Relaxed structures from a DFT study of a Si dangling bond (backed by three O) near the interface of SiO2 on Si0.75Ge0.25(001) strained to Si

They can include metastable forms and reference structures, such as a clean host or a free molecule. Learned potentials proposed many of the starting structures, and made any amorphous part.

A reaction's end (Ge20H8NO69Si113, net moment 1 μB), relaxed in r2SCAN:
211
Lattice="10.8886 0 0 0 10.8886 0 0.5327 0.1803 30.2467" pbc="T T T"
O 2.821 8.219 0.113
O 8.335 2.725 0.23
Si 1.676 7.122 0.606
Si 3.941 9.326 0.646
Si 1.313 1.319 0.738
Si 4.414 4.115 0.652
Si 7.263 1.592 0.786
Si 7.467 7.391 0.778
Si 9.152 9.102 0.765
Si 9.433 3.792 0.867
Si 2.821 5.422 1.839
Si 5.585 8.217 1.943
Si 2.84 0.049 1.977
Si 8.325 5.533 1.985
Si 0.103 8.209 1.972
Si 5.691 2.782 2.068
Si 8.299 10.854 2.091
Si 0.045 2.617 2.185
Si 4.221 1.417 3.331
Si 1.513 4.075 3.313
Si 4.206 6.791 3.255
Si 1.48 9.559 3.345
Si 7.007 4.164 3.411
Si 9.705 6.819 3.383
Si 6.862 9.557 3.408
Si 9.608 1.287 3.524
Si 2.875 8.177 4.645
Si 2.881 2.77 4.703
Ge 5.529 5.457 4.743
Si 8.303 8.197 4.699
Si 8.31 2.765 4.778
Ge 0.141 5.41 4.754
Ge 0.123 10.825 4.836
Ge 5.511 10.912 4.785
Ge 1.524 1.404 6.145
Ge 1.54 6.838 6.125
Ge 6.951 6.852 6.141
Si 4.155 9.5 6.136
Ge 6.933 1.416 6.175
Si 4.189 4.084 6.155
Si 9.663 4.061 6.179
Si 9.609 9.479 6.186
Si 11.012 2.726 7.549
Si 5.542 2.76 7.542
Si 2.867 5.445 7.534
Si 8.302 5.429 7.511
Si 5.54 8.197 7.519
Si 10.999 8.153 7.519
Si 2.844 10.871 7.52
Si 8.292 10.885 7.536
Si 4.181 1.382 8.861
Si 9.634 1.372 8.904
Si 1.512 4.068 8.884
Si 6.949 4.083 8.887
Si 4.201 6.833 8.898
Si 9.646 6.794 8.87
Si 1.476 9.512 8.873
Si 6.916 9.534 8.885
Si 8.29 8.16 10.209
Si 2.876 2.736 10.26
Si 8.295 2.745 10.278
Ge 5.565 5.434 10.277
Ge 10.995 5.4 10.258
Si 2.845 8.2 10.261
Ge 5.518 10.907 10.258
Ge 10.987 10.854 10.281
Si 9.589 9.469 11.637
Ge 1.525 1.367 11.669
Ge 6.888 1.414 11.693
Si 4.212 4.063 11.684
Si 9.649 4.06 11.694
Ge 1.508 6.791 11.661
Ge 6.97 6.828 11.686
Si 4.157 9.565 11.673
Si 11.03 2.714 13.036
Si 10.929 8.101 12.996
Si 5.546 8.232 12.985
Si 8.219 10.818 12.977
Si 2.904 5.426 13.055
Si 8.327 5.425 13.084
Si 2.85 10.899 13.124
Si 5.526 2.776 13.15
Si 9.601 1.283 14.244
Si 1.41 9.427 14.306
Si 1.548 4.053 14.394
Si 4.257 6.883 14.36
Si 6.869 9.524 14.416
Si 4.174 1.414 14.55
Si 6.969 4.128 14.489
Si 9.638 6.796 14.484
Si 10.887 10.744 15.58
Si 8.362 2.644 15.691
Si 2.795 8.154 15.693
Ge 11.082 5.409 15.802
Ge 5.756 5.73 15.829
Si 8.262 8.215 15.789
Si 3.018 2.971 15.93
Ge 5.569 10.912 15.898
O 1.062 0.863 16.323
Si 10.064 3.617 16.964
Si 7.29 1.154 17.142
Si 4.198 4.597 17.074
Si 1.808 6.566 17.109
Si 3.945 9.607 17.092
Si 9.404 9.749 17.084
Si 0.801 2.015 17.428
O 2.31 2.627 17.437
Ge 6.922 7.179 17.48
O 3.02 5.6 17.653
O 8.36 10.899 17.657
H 3.023 10.526 17.817
H 9.647 3.974 18.334
O 5.002 3.972 18.355
O 1.1 7.206 18.437
O 9.984 8.967 18.419
O 6.795 2 18.457
Si 5.333 8.561 18.603
O 11.203 1.259 18.782
Si 6.315 3.406 19.093
O 7.541 4.474 19.144
Si 10.621 7.664 19.147
O 9.581 6.411 19.185
Si 7.993 6.033 19.348
O 5.926 9.853 19.469
O 4.761 7.536 19.776
Si 10.905 1.248 20.353
O 5.856 3.123 20.611
O 9.313 1.185 20.719
O 11.027 8.121 20.657
O 7.724 6.343 20.945
O 4.632 0.807 21.03
O 0.655 2.585 20.975
Si 5.62 10.421 20.951
O 0.68 10.775 20.956
O 3.259 3 21.225
Si 4.561 7.686 21.373
Si 4.717 2.368 21.453
Si 10.905 9.436 21.577
O 7.013 10.906 21.596
O 1.564 4.957 21.689
O 3.034 7.273 21.734
Si 8.575 0.255 21.831
Si 1.792 3.339 21.818
O 4.898 9.223 21.793
O 9.328 9.709 21.851
O 5.526 6.716 22.234
Si 7.025 6.139 22.388
Si 2.324 6.084 22.561
O 6.988 4.583 22.87
O 5.196 2.555 23
O 0.763 9.182 22.991
O 8.743 0.956 23.276
O 1.631 2.795 23.341
O 3.473 5.274 23.364
O 7.763 6.986 23.567
O 1.332 6.712 23.676
Si 6.206 3.526 23.822
H 1.984 3.331 24.059
Si 0.656 8.087 24.159
O 10.036 7.809 24.576
Si 8.101 1.23 24.721
O 7.21 2.579 24.665
O 5.344 4.381 24.901
Si 3.933 5.151 24.893
Si 8.585 7.232 24.934
H 2.491 0.355 25.223
O 7.184 10.832 25.166
O 1.433 8.706 25.443
O 2.746 4.267 25.571
O 4.064 6.621 25.556
H 3.919 10.518 25.634
O 9.345 1.459 25.73
O 8.733 5.828 25.734
O 7.907 8.359 25.895
O 5.402 8.921 25.982
N 3.011 10.823 25.996
Si 6.901 9.59 26.177
O 0.798 2.673 26.392
H 3.188 0.689 26.674
Si 4.578 7.675 26.668
Si 2.102 9.371 26.72
Si 10.168 2.256 26.867
Si 2.05 3.59 26.867
O 9.389 3.637 27.184
Si 9.001 5.216 27.215
O 3.262 8.427 27.297
O 3.168 2.596 27.508
O 5.319 4.17 27.635
O 1.095 10.045 27.736
O 6.957 10.202 27.672
O 5.442 6.853 27.751
O 5.365 1.431 27.93
O 1.654 4.761 27.877
O 10.237 6.051 27.875
O 7.634 5.379 28.049
O 10.34 1.212 28.093
Si 4.611 2.835 28.246
Si 6.055 5.455 28.344
Si 6.169 0.251 28.748
Si 0.591 5.559 28.816
Si 11.015 10.818 28.833
O 9.949 9.762 29.411
O 1.405 6.777 29.485
O 5.098 10.212 29.522
H 7.71 7.33 29.589
O 7.214 1.001 29.696
O 4.445 3.129 29.816
O 10.882 4.508 29.86
O 5.776 5.37 29.93
H 2.361 2.464 30.003
O 1.026 0.396 30.062

A reaction's end (Ge20H8NO69Si113, net moment 1 μB), relaxed in r2SCAN:
211
Lattice="10.8886 0 0 0 10.8886 0 0.5327 0.1803 30.2467" pbc="T T T"
O 8.332 2.712 0.245
O 2.818 8.201 0.154
Si 4.401 4.127 0.634
Si 1.657 7.111 0.597
Si 3.939 9.323 0.629
Si 1.281 1.278 0.707
Si 9.143 9.107 0.743
Si 7.251 1.57 0.755
Si 9.446 3.782 0.833
Si 7.455 7.381 0.758
Si 2.812 5.423 1.846
Si 5.584 8.207 1.941
Si 2.829 0.043 1.969
Si 5.682 2.775 2.045
Si 8.325 5.527 1.964
Si 0.096 8.21 1.967
Si 8.291 10.854 2.089
Si 0.052 2.613 2.174
Si 4.218 1.408 3.321
Si 1.504 4.076 3.317
Si 4.206 6.78 3.258
Si 1.472 9.559 3.343
Si 7.001 4.154 3.392
Si 9.703 6.809 3.374
Si 6.854 9.555 3.405
Si 9.615 1.281 3.513
Si 2.879 2.764 4.708
Ge 5.536 5.45 4.74
Si 2.872 8.176 4.652
Si 8.299 8.191 4.708
Si 8.313 2.759 4.775
Ge 0.142 5.414 4.758
Ge 0.125 10.825 4.838
Ge 5.51 10.915 4.786
Ge 1.522 1.399 6.148
Ge 1.538 6.837 6.128
Ge 6.947 6.843 6.142
Si 4.157 9.504 6.138
Ge 6.933 1.413 6.173
Si 4.194 4.081 6.154
Si 9.664 4.062 6.176
Si 9.612 9.48 6.188
Si 5.551 2.759 7.548
Si 2.871 5.449 7.539
Si 8.305 5.432 7.519
Si 5.545 8.196 7.525
Si 11.006 8.156 7.53
Si 2.846 10.876 7.53
Si 8.294 10.888 7.544
Si 11.017 2.728 7.555
Si 4.187 1.383 8.87
Si 9.64 1.371 8.916
Si 1.516 4.071 8.892
Si 6.951 4.085 8.899
Si 4.207 6.832 8.908
Si 9.653 6.792 8.88
Si 1.479 9.516 8.887
Si 6.918 9.537 8.893
Si 8.297 8.163 10.219
Si 2.884 2.74 10.27
Si 8.301 2.747 10.292
Ge 5.574 5.44 10.291
Ge 11.005 5.404 10.271
Si 2.852 8.201 10.275
Ge 5.526 10.911 10.269
Ge 10.996 10.861 10.296
Si 9.597 9.473 11.647
Ge 1.535 1.372 11.681
Ge 6.892 1.416 11.703
Si 4.22 4.068 11.694
Si 9.658 4.064 11.705
Ge 1.515 6.792 11.674
Ge 6.979 6.832 11.698
Si 4.167 9.568 11.683
Si 10.938 8.102 13.009
Si 5.558 8.237 12.999
Si 8.224 10.823 12.988
Si 11.04 2.718 13.051
Si 2.912 5.432 13.07
Si 8.336 5.431 13.098
Si 2.86 10.904 13.136
Si 5.538 2.781 13.163
Si 9.606 1.287 14.254
Si 1.42 9.43 14.316
Si 1.556 4.056 14.412
Si 4.269 6.886 14.374
Si 6.881 9.527 14.432
Si 6.979 4.133 14.505
Si 9.649 6.799 14.502
Si 4.185 1.419 14.563
Si 10.898 10.749 15.588
Si 8.375 2.65 15.706
Si 2.806 8.159 15.703
Ge 11.091 5.409 15.823
Ge 5.771 5.738 15.843
Si 8.274 8.219 15.807
Si 3.026 2.972 15.949
Ge 5.58 10.918 15.909
O 1.075 0.889 16.296
Si 10.079 3.614 16.988
Si 4.209 4.602 17.084
Si 1.815 6.575 17.126
Si 3.958 9.611 17.098
Si 9.42 9.756 17.102
Si 7.3 1.162 17.158
Si 0.812 1.999 17.447
O 2.319 2.62 17.45
Ge 6.941 7.176 17.5
O 3.029 5.606 17.654
O 8.371 10.906 17.656
H 3.029 10.535 17.807
H 9.65 3.981 18.35
O 5.02 3.979 18.351
O 1.107 7.218 18.443
O 9.996 8.97 18.425
O 6.805 2.011 18.463
Si 5.345 8.561 18.609
O 11.209 1.192 18.763
Si 6.322 3.413 19.113
O 7.552 4.478 19.151
O 9.594 6.421 19.197
Si 10.636 7.677 19.177
Si 8.012 6.031 19.385
O 5.954 9.849 19.451
O 4.759 7.535 19.76
Si 10.926 1.235 20.351
O 5.846 3.134 20.616
O 9.336 1.178 20.715
O 11.046 8.141 20.671
O 0.674 2.611 20.876
Si 5.65 10.416 20.944
O 4.665 0.803 20.985
O 7.746 6.333 20.974
O 0.708 10.781 20.984
O 3.257 2.97 21.243
Si 4.563 7.681 21.367
Si 4.719 2.352 21.462
O 1.599 4.98 21.597
Si 10.939 9.441 21.627
O 7.045 10.897 21.576
O 3.037 7.286 21.722
Si 8.6 0.26 21.845
Si 1.778 3.361 21.777
O 4.931 9.213 21.771
O 9.359 9.72 21.879
O 5.519 6.685 22.197
Si 7.014 6.118 22.411
Si 2.327 6.081 22.535
O 6.984 4.558 22.868
H 2.796 0.349 22.984
O 5.214 2.52 22.998
O 0.792 9.161 23.027
O 8.741 0.985 23.274
O 1.49 2.857 23.282
O 3.472 5.253 23.329
O 1.324 6.679 23.641
O 7.697 6.971 23.606
Si 6.204 3.503 23.832
H 1.943 3.258 24.032
Si 0.663 8.047 24.191
O 10.014 7.739 24.485
Si 8.095 1.216 24.729
O 7.205 2.569 24.686
O 5.329 4.362 24.891
Si 3.917 5.135 24.869
Si 8.577 7.219 24.942
H 3.247 10.779 25.038
O 7.192 10.805 25.138
O 2.737 4.233 25.534
O 4.05 6.589 25.541
O 1.369 8.558 25.528
O 8.714 5.811 25.75
O 9.323 1.442 25.753
O 7.961 8.371 25.911
O 5.444 8.832 25.934
N 2.768 10.823 25.924
Si 6.884 9.562 26.145
O 0.746 2.738 26.393
H 3.067 0.726 26.471
Si 4.534 7.678 26.644
Si 2.13 9.447 26.648
Si 2.029 3.603 26.841
Si 10.156 2.243 26.875
O 9.337 3.606 27.23
Si 8.964 5.189 27.226
O 3.243 8.409 27.279
O 3.12 2.637 27.551
O 6.918 10.201 27.642
O 5.292 4.172 27.65
O 1.653 4.812 27.832
O 5.398 6.851 27.753
O 1.115 9.932 27.819
O 10.187 6.03 27.912
O 5.356 1.463 27.97
O 10.374 1.189 28.094
O 7.603 5.379 28.07
Si 4.567 2.846 28.25
Si 6.019 5.469 28.33
Si 6.149 0.249 28.714
Si 0.581 5.552 28.787
Si 11.03 10.763 28.801
O 9.905 9.756 29.409
O 1.366 6.762 29.515
O 5.103 10.213 29.536
H 7.703 7.332 29.569
O 7.219 0.958 29.689
O 4.402 3.144 29.833
O 10.918 4.471 29.846
O 5.756 5.386 29.935
H 2.335 2.394 29.954
O 0.947 0.342 30.121

A reaction's end (Ge20H8NO69Si113, net moment 1 μB), relaxed in r2SCAN:
211
Lattice="10.8886 0 0 0 10.8886 0 0.5327 0.1803 30.2467" pbc="T T T"
O 8.331 2.717 0.241
O 2.819 8.205 0.153
Si 4.401 4.128 0.631
Si 1.658 7.114 0.597
Si 3.94 9.326 0.628
Si 1.283 1.28 0.703
Si 9.148 9.11 0.735
Si 7.251 1.574 0.751
Si 9.446 3.787 0.83
Si 7.457 7.385 0.753
Si 2.813 5.425 1.843
Si 5.585 8.209 1.938
Si 2.83 0.047 1.967
Si 5.682 2.777 2.043
Si 8.324 5.531 1.961
Si 0.097 8.213 1.965
Si 8.292 10.856 2.082
Si 0.051 2.614 2.17
Si 4.218 1.411 3.32
Si 1.504 4.077 3.313
Si 4.207 6.783 3.255
Si 1.472 9.562 3.34
Si 7 4.157 3.389
Si 9.703 6.812 3.371
Si 6.856 9.558 3.401
Si 9.614 1.283 3.509
Si 2.872 8.179 4.649
Si 2.878 2.766 4.705
Ge 5.535 5.452 4.738
Si 8.299 8.193 4.705
Ge 5.511 0.028 4.782
Si 8.312 2.761 4.771
Ge 0.142 5.416 4.755
Ge 0.124 10.828 4.835
Ge 1.521 1.401 6.145
Ge 1.538 6.839 6.124
Ge 6.946 6.845 6.139
Si 4.157 9.506 6.134
Ge 6.933 1.415 6.17
Si 4.193 4.084 6.152
Si 9.663 4.064 6.173
Si 9.612 9.482 6.186
Si 5.55 2.761 7.545
Si 8.304 5.434 7.516
Si 2.87 5.451 7.536
Si 5.545 8.198 7.523
Si 11.006 8.157 7.527
Si 2.845 10.878 7.526
Si 8.294 10.891 7.541
Si 11.016 2.73 7.553
Si 4.186 1.384 8.867
Si 9.639 1.373 8.913
Si 1.514 4.073 8.89
Si 6.95 4.087 8.896
Si 4.206 6.834 8.906
Si 9.653 6.794 8.877
Si 1.479 9.518 8.884
Si 6.917 9.539 8.89
Si 8.296 8.165 10.216
Si 2.882 2.742 10.267
Si 8.3 2.749 10.289
Ge 5.573 5.441 10.288
Ge 11.003 5.406 10.268
Si 2.85 8.203 10.272
Ge 5.524 10.912 10.266
Ge 10.995 10.862 10.293
Si 9.596 9.474 11.644
Ge 1.534 1.374 11.678
Ge 6.891 1.418 11.7
Si 4.218 4.07 11.692
Si 9.656 4.066 11.703
Ge 1.513 6.794 11.672
Ge 6.977 6.834 11.695
Si 4.165 9.569 11.681
Si 11.039 2.72 13.048
Si 10.935 8.104 13.007
Si 5.555 8.237 12.996
Si 8.223 10.825 12.985
Si 2.91 5.433 13.068
Si 8.334 5.433 13.096
Si 2.858 10.906 13.134
Si 5.536 2.783 13.161
Si 9.605 1.289 14.249
Si 1.418 9.431 14.314
Si 1.554 4.057 14.41
Si 4.267 6.887 14.372
Si 6.878 9.528 14.428
Si 6.976 4.136 14.503
Si 9.646 6.8 14.5
Si 4.183 1.421 14.561
Si 10.895 10.751 15.585
Si 8.374 2.652 15.701
Si 2.804 8.16 15.701
Ge 11.089 5.41 15.821
Ge 5.767 5.739 15.844
Si 8.27 8.219 15.805
Si 3.023 2.972 15.95
Ge 5.578 10.918 15.905
O 1.072 0.89 16.294
Si 10.076 3.614 16.986
Si 4.206 4.602 17.086
Si 1.813 6.576 17.124
Si 3.955 9.614 17.097
Si 9.416 9.758 17.096
Si 7.297 1.163 17.151
Si 0.808 1.999 17.447
O 2.315 2.62 17.45
Ge 6.936 7.18 17.501
O 3.026 5.608 17.653
O 8.368 10.907 17.651
H 3.025 10.54 17.801
H 9.645 3.982 18.347
O 5.016 3.982 18.357
O 1.104 7.221 18.44
O 9.991 8.971 18.419
O 6.802 2.014 18.454
Si 5.339 8.567 18.612
O 11.203 1.191 18.762
Si 6.321 3.413 19.111
O 7.548 4.48 19.149
O 9.59 6.422 19.189
Si 10.63 7.678 19.171
Si 8.009 6.034 19.382
O 5.943 9.855 19.458
O 4.754 7.538 19.762
Si 10.927 1.231 20.352
O 5.854 3.122 20.615
O 9.339 1.173 20.722
O 11.035 8.143 20.665
O 0.675 2.608 20.873
O 4.662 0.798 21.016
O 7.745 6.336 20.971
Si 5.65 10.413 20.956
O 0.714 10.778 20.98
O 3.261 2.973 21.223
Si 4.56 7.679 21.37
Si 4.719 2.354 21.463
O 1.599 4.977 21.592
Si 10.948 9.44 21.628
O 7.051 10.886 21.581
O 3.034 7.284 21.724
Si 1.784 3.358 21.768
O 4.931 9.208 21.781
Si 8.604 0.261 21.857
O 9.373 9.726 21.905
O 5.518 6.682 22.196
Si 7.015 6.121 22.408
Si 2.323 6.076 22.533
O 6.985 4.561 22.868
O 5.201 2.537 23.001
O 0.821 9.139 23.01
O 8.73 1 23.28
O 1.516 2.848 23.274
O 3.471 5.251 23.327
O 1.317 6.663 23.644
O 7.701 6.976 23.602
Si 6.197 3.514 23.833
H 1.957 3.26 24.024
Si 0.67 8.042 24.185
O 10.016 7.755 24.481
H 0.67 0.433 24.63
Si 8.08 1.224 24.734
O 7.189 2.575 24.69
O 5.328 4.378 24.893
Si 3.912 5.141 24.868
Si 8.582 7.229 24.937
H 3.345 10.743 25.057
O 7.178 10.81 25.135
O 2.734 4.237 25.533
O 4.039 6.596 25.54
O 1.384 8.545 25.523
O 8.722 5.822 25.747
O 9.293 1.457 25.773
O 7.96 8.379 25.905
O 5.44 8.833 25.931
N 2.802 10.812 25.903
Si 6.88 9.565 26.143
H 3.048 0.739 26.441
O 0.739 2.744 26.392
Si 4.531 7.68 26.644
Si 2.135 9.448 26.636
Si 2.024 3.608 26.839
Si 10.149 2.253 26.88
O 9.341 3.622 27.237
Si 8.966 5.203 27.225
O 3.243 8.416 27.283
O 3.116 2.64 27.547
O 5.291 4.173 27.647
O 6.915 10.202 27.64
O 1.649 4.818 27.829
O 5.393 6.852 27.751
O 1.116 9.96 27.789
O 10.185 6.045 27.916
O 5.352 1.465 27.965
O 10.371 1.202 28.1
O 7.6 5.389 28.063
Si 4.564 2.848 28.246
Si 6.017 5.471 28.326
Si 6.147 0.253 28.711
Si 0.58 5.56 28.786
Si 11.035 10.772 28.792
O 9.918 9.756 29.4
O 1.369 6.768 29.513
O 5.103 10.217 29.536
H 7.703 7.335 29.565
O 7.218 0.965 29.683
O 4.401 3.145 29.83
O 10.918 4.478 29.845
O 5.756 5.387 29.932
H 2.336 2.402 29.955
O 0.961 0.341 30.109

A reaction's end (Ge20H8NO69Si113, net moment 1 μB), relaxed in r2SCAN:
211
Lattice="10.8886 0 0 0 10.8886 0 0.5327 0.1803 30.2467" pbc="T T T"
O 8.332 2.713 0.245
O 2.818 8.202 0.153
Si 4.4 4.128 0.634
Si 1.656 7.112 0.597
Si 3.939 9.323 0.629
Si 1.28 1.279 0.707
Si 9.143 9.108 0.743
Si 7.251 1.571 0.755
Si 9.447 3.784 0.833
Si 7.454 7.382 0.758
Si 2.812 5.424 1.846
Si 5.583 8.208 1.941
Si 2.829 0.044 1.969
Si 5.682 2.776 2.045
Si 8.324 5.528 1.964
Si 0.096 8.211 1.967
Si 8.291 10.855 2.089
Si 0.052 2.614 2.174
Si 4.217 1.409 3.321
Si 1.504 4.077 3.317
Si 4.206 6.782 3.258
Si 1.472 9.56 3.343
Si 7.001 4.155 3.392
Si 9.702 6.81 3.374
Si 6.854 9.556 3.405
Si 9.615 1.282 3.513
Si 2.879 2.765 4.707
Ge 5.536 5.451 4.74
Si 2.872 8.177 4.652
Si 8.299 8.192 4.707
Ge 5.51 0.027 4.786
Si 8.313 2.76 4.775
Ge 0.142 5.415 4.758
Ge 0.125 10.827 4.838
Ge 1.522 1.4 6.148
Ge 1.538 6.838 6.128
Ge 6.947 6.844 6.142
Si 4.156 9.505 6.138
Ge 6.933 1.414 6.173
Si 4.194 4.082 6.154
Si 9.664 4.063 6.176
Si 9.612 9.481 6.188
Si 5.55 2.76 7.547
Si 2.871 5.45 7.539
Si 8.305 5.433 7.519
Si 5.545 8.197 7.525
Si 11.006 8.157 7.53
Si 2.846 10.877 7.53
Si 8.294 10.889 7.544
Si 11.017 2.729 7.555
Si 4.187 1.384 8.87
Si 9.64 1.372 8.915
Si 1.516 4.072 8.892
Si 6.951 4.086 8.899
Si 4.207 6.833 8.908
Si 9.654 6.793 8.88
Si 1.479 9.517 8.887
Si 6.918 9.538 8.893
Si 8.296 8.164 10.219
Si 2.884 2.741 10.27
Si 8.301 2.748 10.292
Ge 5.574 5.441 10.291
Ge 11.005 5.405 10.271
Si 2.851 8.202 10.274
Ge 5.526 10.912 10.269
Ge 10.996 10.862 10.296
Si 9.597 9.473 11.647
Ge 1.535 1.373 11.681
Ge 6.893 1.417 11.703
Si 4.22 4.069 11.694
Si 9.658 4.065 11.705
Ge 1.515 6.793 11.674
Ge 6.978 6.833 11.698
Si 4.167 9.568 11.683
Si 10.937 8.103 13.009
Si 5.558 8.237 12.999
Si 8.225 10.824 12.988
Si 11.04 2.719 13.05
Si 2.912 5.433 13.07
Si 8.336 5.432 13.098
Si 2.86 10.905 13.136
Si 5.538 2.782 13.162
Si 9.607 1.288 14.254
Si 1.42 9.43 14.316
Si 1.556 4.057 14.412
Si 4.269 6.887 14.374
Si 6.881 9.528 14.432
Si 6.978 4.134 14.505
Si 9.649 6.799 14.502
Si 4.185 1.42 14.563
Si 10.897 10.75 15.588
Si 8.375 2.651 15.706
Si 2.805 8.159 15.703
Ge 11.091 5.409 15.823
Ge 5.77 5.738 15.843
Si 8.273 8.219 15.808
Si 3.025 2.972 15.949
Ge 5.58 10.919 15.908
O 1.075 0.888 16.297
Si 10.079 3.613 16.989
Si 4.208 4.602 17.084
Si 1.815 6.576 17.126
Si 3.958 9.613 17.097
Si 9.42 9.756 17.101
Si 7.3 1.162 17.158
Si 0.813 1.999 17.448
O 2.319 2.62 17.45
Ge 6.941 7.176 17.501
O 3.029 5.606 17.653
O 8.371 10.906 17.655
H 3.03 10.536 17.807
O 5.02 3.98 18.352
H 9.65 3.982 18.35
O 1.107 7.219 18.444
O 9.996 8.97 18.425
O 6.804 2.011 18.462
Si 5.344 8.562 18.608
O 11.21 1.193 18.764
Si 6.322 3.413 19.113
O 7.552 4.479 19.151
O 9.594 6.422 19.196
Si 10.636 7.677 19.176
Si 8.013 6.032 19.386
O 5.954 9.849 19.451
O 4.756 7.536 19.758
Si 10.927 1.234 20.352
O 5.846 3.132 20.616
O 9.337 1.177 20.715
O 11.045 8.142 20.671
O 0.673 2.61 20.878
Si 5.651 10.415 20.944
O 4.665 0.802 20.987
O 7.748 6.334 20.974
O 0.708 10.78 20.985
O 3.258 2.97 21.243
Si 4.562 7.68 21.366
Si 4.719 2.351 21.463
O 1.599 4.979 21.599
Si 10.94 9.441 21.628
O 7.045 10.896 21.576
O 3.036 7.285 21.722
Si 8.601 0.26 21.845
Si 1.778 3.36 21.778
O 4.932 9.212 21.771
O 9.36 9.72 21.881
O 5.518 6.682 22.193
Si 7.013 6.118 22.41
Si 2.327 6.08 22.535
O 6.984 4.557 22.867
H 2.822 0.305 22.975
O 5.214 2.521 22.999
O 0.793 9.16 23.027
O 8.741 0.987 23.273
O 1.495 2.855 23.284
O 3.473 5.253 23.33
O 1.325 6.678 23.643
O 7.692 6.972 23.608
Si 6.204 3.504 23.832
H 1.948 3.258 24.032
Si 0.662 8.046 24.191
O 10.011 7.737 24.48
Si 8.095 1.216 24.728
O 7.206 2.569 24.686
O 5.33 4.363 24.891
Si 3.917 5.136 24.869
Si 8.576 7.219 24.942
H 3.227 10.784 25.025
O 7.193 10.805 25.137
O 2.739 4.233 25.535
O 4.049 6.59 25.541
O 1.364 8.555 25.531
O 8.713 5.811 25.75
O 9.323 1.443 25.753
O 7.962 8.372 25.911
O 5.445 8.832 25.932
N 2.758 10.825 25.916
Si 6.885 9.562 26.145
O 0.745 2.74 26.393
H 3.058 0.73 26.46
Si 4.534 7.679 26.643
Si 2.127 9.448 26.646
Si 2.029 3.604 26.841
Si 10.156 2.244 26.875
O 9.336 3.607 27.23
Si 8.964 5.19 27.226
O 3.244 8.414 27.277
O 3.119 2.638 27.552
O 6.918 10.201 27.641
O 5.29 4.173 27.65
O 1.653 4.814 27.831
O 5.397 6.852 27.752
O 1.117 9.933 27.821
O 10.185 6.031 27.913
O 5.356 1.464 27.97
O 10.375 1.19 28.094
O 7.602 5.379 28.069
Si 4.567 2.846 28.25
Si 6.018 5.47 28.329
Si 6.15 0.25 28.714
Si 0.581 5.553 28.787
Si 11.03 10.764 28.802
O 9.905 9.757 29.409
O 1.365 6.763 29.514
O 5.104 10.213 29.537
H 7.703 7.333 29.569
O 7.22 0.959 29.688
O 4.402 3.144 29.834
O 10.919 4.472 29.846
O 5.755 5.388 29.935
H 2.334 2.395 29.954
O 0.946 0.344 30.122
